Simulation summary

| formula | symmetry | theory | theoretical band gap [eV] |
|---|---|---|---|
| K4CaMn3F12 | Im-3m, #229 | DFT-HSE06 | 4.94 |